N12 predicts that ZnGa2Se4 (Fd-3m) (-4.5% uniaxial strain along [110]) has an E$_{strain}$ of 11.97 meV per atom and a uniaxial tensile stress (negative in compression) of -3.936 GPa.

MACE-MPA-0 (machine-learned potential) predicts that F$_{12}$MnSnTl$_{4}$ (R-3m, rhombohedral) (+1% biaxial strain parallel to (0001), zero out-of-plane strain) has an E$_{strain}$ of 0.565 meV per atom and a mean in-plane stress σ$_{∥}$ (positive = tensile) of 0.433 GPa.

PET-OMat-S (machine-learned potential) gives N$_{3}$NbTa$_{2}$ (P-6, hexagonal) ((0001) plane strained biaxially by -0.75%) an E$_{strain}$ of 2.691 meV per atom and a mean in-plane stress σ$_{∥}$ (positive = tensile) of -4.944 GPa.

GFN1-xTB (tight binding) predicts that B8 aluminum arsenide (-2% uniaxial deformation along [0001]) (remark: doubtful: it relaxed to a cell whose proportions differ from the given one's by over 8%) has an E$_{strain}$ of 2.446 meV per atom and a uniaxial tensile stress (negative in compression) of -3.016 GPa.

r2SCAN meta-GGA predicts that AgGaS2 (R-3m) (+1.5% shear strain between [11-20] and [1-100]) has an E$_{strain}$ of 0.494 meV per atom and a shearing stress (τ) of 0.517 GPa.

PET-MAD-S 1.6 (machine-learned potential) predicts that GeSe$_{3}$Tl$_{2}$ (P-1, triclinic) ((001) plane strained biaxially by -0.75%) has an E$_{strain}$ of 0.318 meV per atom and a mean in-plane stress σ$_{∥}$ (positive = tensile) of -0.236 GPa.

PET-MAD-S 1.6 (machine-learned potential) predicts that W2GeSn3 (Cm) (+2.25% shear strain between [010] and [001]) has an E$_{strain}$ of 4.359 meV per atom and a shearing stress (τ) of 3.422 GPa.

DFT (PBEsol) gives Ag6AsPO8 (R3) (-1.5% biaxial strain in the (10-10) plane) an E$_{strain}$ of 1.008 meV per atom and a mean in-plane stress σ$_{∥}$ (positive = tensile) of -0.641 GPa.